Computed values

At the an optimally tuned hybrid (PBE-based, with a spin-orbit correction) level, thortveitite-type magnesium pyroarsenate [No. 12] shows a min. direct gap minus E<sub>g</sub> (optimally tuned hybrid DFT) of 0.00 eV.